First-principles data

Crystal, Space group, Case, Theory, Remark, Result
amorphous In-Ga-Zn oxide (In:Ga:Zn = 10:1:1), -, "O atom (bonded to 3 In and 1 Zn; 3.49 Å from the defect) at an O vacancy holding two H (charge +2; as one H on metal and a hydroxyl; the missing O was bonded to 3 In and 1 Ga; nearest metals Ga at 1.8 Å, In at 2.2 Å, In at 2.5 Å, In at 2.8 Å and In at 3.6 Å)", r2SCAN meta-GGA, "not checked against measurements; a learned potential made the glass; includes a lasting rearrangement of the glass; without the cell's charged background, about 0.2 eV higher per unit of positive charge; with the core hole its sign may differ", "initial-state O 1s core-level binding energy shift relative to the O average in the defect-free film 0.04 eV; initial-state contribution to the O 1s binding energy shift, referenced to the same atom with no defect present -0.23 eV"
H loss from SiH2I2* to give SiHI2* and H* on the Si-terminated (110) facet of Mo3Si already carrying 8.9 Si adatoms per nm², -, slab cell with a surface area of 1.35 nm², rev-vdW-DF2, not checked against measurements; an adsorbed state may be short-lived, "energy change of the surface reaction, each species adsorbed on its own -0.95 eV"
MoN, Pnma, "B migration by the interstitial mechanism, at rest B takes a site of N and pushes that atom out", PBEsol on rescaled r2SCAN geometries, not checked against measurements, "Em (3D diffusion, without ZPE) 2.63 eV; migration energy Em for three-dimensional diffusion including r2SCAN ZPE 2.61 eV"
reaction Ni(CH2CHCH2)2* → Ni(CH2CHCH2)(CH2CHCH)* + H* on Ni-terminated δ-Ni2Si(100) (axes b < a < c) precovered with 7.6 H per nm², -, slab cell with a surface area of 1.05 nm², RPBE//rev-vdW-DF2, "the layer rearranges into a higher form than its reference, and a lower one may exist", forward activation barrier from the adsorbed reactant 1.01 eV; TS energy vs. gas-phase reactant 0.31 eV
amorphous hydrogenated silicon with 10 at.% hydrogen content (simulated as H12Si108), -, "one Kr atom, at one cell's bottleneck, in a ring of 16 Si atoms, centred 1.36 Å from the nearest atom of the undisturbed glass, closest contact Kr to H 2.31 Å", rev-vdW-DF2 on r2SCAN+rVV10 geometries, not checked against measurements; a learned potential made the glass, "permeation barrier (highest point on the lowest-barrier path through the glass, relative to the free gas) 2.33 eV; diffusion energy barrier ΔE_diff (top of the easiest pathway through the glass, with the lowest-energy site as zero) 2.03 eV"
AlSb, F-43m, "coherent twin boundary on (111), a rotation twin", HSE06 on r2SCAN geometries, not checked against measurements, fault energy per unit area 12.3 mJ/m²
amorphous In-Zn oxide (In:Zn = 1:1), -, "O atom (bonded to 1 In and 2 Zn; to 2 In and 2 Zn without the defect; 3.62 Å from the defect) at interstitial H (charge -1; as H on metal; nearest metals In at 1.9 Å, Zn at 2.0 Å, In at 2.2 Å, In at 3.0 Å and In at 3.4 Å)", r2SCAN meta-GGA, such values missed their lab check; a learned potential made the glass; usually not the lowest form at this charge; includes a lasting rearrangement of the glass, ¹⁷O quadrupole coupling constant (C_Q) -2.17 MHz; EFG asymmetry parameter η 0.79
reaction Ru(CH3C(O)CHC(CH2)O)(acac)(CO)2* → Ru(acac)(CO)2* + CH3C(O)CHC(CH2)O* on Ru(0001), -, acac: acetylacetonate, r2SCAN+rVV10//rev-vdW-DF2, "the same calculation in rev-vdW-DF2 missed its lab check; the barrier may be far too high, as the top wasn't joined to the reactant; no saddle, as the path falls straight to the products", proposed-path barrier height above the adsorbed initial state 0.58 eV
a-In–Ga–Zn–O with cation ratio In:Ga:Zn = 3:1:1, -, "O atom (bonded to 2 In and 1 Zn; 2.82 Å from the defect) at an O vacancy (charge +2; the missing O was bonded to 3 In; nearest metals In at 2.2 Å, In at 2.5 Å, In at 3.1 Å, Ga at 3.5 Å and In at 3.5 Å)", HSE06 on r2SCAN geometries, such values missed their lab check; a learned potential made the glass, ¹⁷O quadrupole coupling constant (C_Q) -6.15 MHz
"uncharged 180° domain wall in an NbOI2-type monolayer of NbOClBr (Cl above, Br below)", -, "started within a pair of chains, two walls per 2 cells", DFT-LDA, "not checked against measurements; the wall may be at a saddle, and functionals differ widely", domain wall formation energy (< 0 when stripe domains are lower in energy) 0.10 meV/Å; peak polar displacement between the walls normalised to that of the uniformly polarised layer 0.62
migration of interstitial F along the Σ5 (210) symmetric tilt grain boundary about [001] in CsCl-structured NiAl, -, -, DFT (PBEsol), not checked against measurements, "migration barrier along [001] 0.11 eV; migration barrier along [1-20] 2.01 eV; migration barrier along the easiest direction, referenced to bulk -0.13 eV; migration barrier in the easiest direction minus the bulk's, plus the segregation energy -2.18 eV"
MgF2 (bulk), P42/mnm, etch reaction MgF2(s) + THF(g) → MgF2(THF)(g), HSE06-D3(BJ)//r2SCAN+rVV10, only r2SCAN+rVV10 has a lab check's verdict, ΔE_rxn per atom removed (overall reaction) 2.95 eV
reaction Cu(P(CH3)3)(acac)* → Cu(acac)* + P(CH3)3* on Al-terminated θ-CuAl2(001) precovered with 5.5 CH3 per nm², -, "1.83 nm² cell, acac: acetylacetonate", harmonic transition-state theory on r2SCAN+rVV10//rev-vdW-DF2, "the same calculation in rev-vdW-DF2 missed its lab check on clean surfaces' barriers; the saddle has no imaginary mode on a rigid slab; the surface itself rearranges; the layer rearranges into a higher form than its reference, and a lower one may exist; may be too fast, as any rise to the separated fragments isn't counted; further bonds break past the saddle", "log₁₀ of the reaction probability per gas-surface collision at 300 °C, without blocking by the layer 0.0"
Zr3Al (amorphous), -, from a melt-quench simulation, DFT (PBEsol), a learned potential made the glass, Fermi-level density of states 1.0 states/(eV atom); energy above the Pm-3m crystal 0.187 eV/atom
magnesium oxide, Fm-3m, "Vac(O)-N(O) complex, charge +2, spin 1/2, about C2 symmetry, nucleus: Mg with 4 O at 1.96 to 2.09 Å and 1 N at 2.07 Å, 2.07 Å from the atom with the most spin, mean of 2 alike", DD-PBE0 on HSE06 geometries, the isotropic part lacks core polarization, isotropic hyperfine constant a(²⁵Mg) 4.57 MHz; ²⁵Mg axial hyperfine parameter b (A∥ = a + 2b) -0.23 MHz
(0001)-oriented β-Si3N4 with 6.0 NH2 and 6.0 NH surface species per nm², -, "gain peak (mostly the scissor of NH2 bonded to Si) in the infrared difference spectrum (after less before, reacting groups only, field normal to the surface, 20 cm-1 line width) of the step N-H* + Ru(EtCp)(dmpd) → N-Ru(EtCp)* + Hdmpd (dmpd = 2,4-dimethylpentadienyl), 1.5 nm² per periodic cell", r2SCAN+rVV10, not checked against measurements; the product may have lower forms, "IR intensity gain per cell, expressed as a single line of equal peak height 9.3 km/mol"